RPBE gives FeB-type thorium monosilicide (remark: +1.64 eV on another face) a RPBE adsorption energy of H relative to that of Cl of 1.99 eV.
RPBE predicts that ZrW2 [Fd-3m] (remark: +1.47 eV and +1.83 eV on other faces) has a RPBE adsorption energy of H relative to that of Cl of 1.54 eV.